r2SCAN run on cesium yttrium oxide (CsYO₂) in P6₃/mmc, at 10 GPa finished: G_Hill = 58.19 GPa, Young's modulus (Voigt–Reuss–Hill average) = 152.0 GPa, single-crystal elastic constant C11 = 246.2 GPa, single-crystal elastic constant C12 = 93.51 GPa, single-crystal elastic constant C13 = 73.31 GPa
HSE06 run on Au2AgIn2Sn in R3m, -3.6% biaxial strain in the (0001) plane finished: calculated E_gap = 0.00 eV